Computed values

Compound & Symmetry & Functional & Remark & net magnetic moment μ [μ_B/atom] \\
\hline
CuAuS & Cmcm & r²SCAN & - & 0.0 \\
monoclinic nickel palladium telluride Ni3Pd13Te2 & C2/m & r²SCAN & the magnetic order is undecided & 0.2 \\